Na3VO4 (I-42m), Ti substituting for V, 1 in 4
functional: PBE0+D3(BJ)
calculated widest gap near the Fermi level: 4.437 eV
calculated gap between filled and empty levels: 1.652 eV
net spin moment of the cell: 1 μB
largest spin moment on one atom: 0.243 μB

ordered HfS1.5Se0.5 (P3m1), Va_{S} (q = 0) defect (site 2 of 3), supercell of 24 atoms
functional: HSEsol
remark: doubtful: the moment doesn't fit the electron count, so bands are partly filled on this k-mesh
calculated widest gap near the Fermi level: 0.505 eV
calculated gap between filled and empty levels: 0.000 eV
net spin moment of the cell: 1.5 μB
largest spin moment on one atom: 0.191 μB

beta-N4Si3 (P6_3/m), N_{i} (q = 0) defect, supercell of 28 atoms
functional: DFT-PBE
calculated widest gap near the Fermi level: 2.037 eV
calculated gap between filled and empty levels: 0.701 eV
experimental value: undoped N4Si3 (amorphous): band gap 5.0 eV (approximate value)

PtSiTi (F-43m), Mn_{Ti} defect, doped with 25% manganese
functional: DFT-HSE06
calculated widest gap near the Fermi level: 0.305 eV
calculated gap between filled and empty levels: 0.000 eV
net spin moment of the cell: 3 μB
largest spin moment on one atom: 4.066 μB

corundum-type O3Rh2, N_{O} defect, doped with 16.7% nitrogen
functional: DFT-r2SCAN
calculated widest gap near the Fermi level: 0.639 eV
calculated gap between filled and empty levels: 0.000 eV
experimental value: undoped O3Rh2 (O3Rh2-I, corundum, R-3c): optical gap 1.22 eV (indirect, weak transition near 830 nm, reflectance)

B1 BrLi
functional: HSE06@PBE
calculated widest gap near the Fermi level: 6.288 eV
calculated gap between filled and empty levels: 6.288 eV
experimental value: band gap 7.6 eV (rock salt, mostly low-temperature values)

ordered Mg0.75Zn0.25O (Pm-3m), Va_{Mg} (q = 0) defect, supercell of 32 atoms
functional: DFT-r2SCAN
remark: doubtful: the moment doesn't fit the electron count, so bands are partly filled on this k-mesh
calculated widest gap near the Fermi level: 3.225 eV
calculated gap between filled and empty levels: 0.000 eV

Ba4Ta2O9 (P63/m)
functional: DFT (LDA)
calculated widest gap near the Fermi level: 3.959 eV
calculated gap between filled and empty levels: 3.959 eV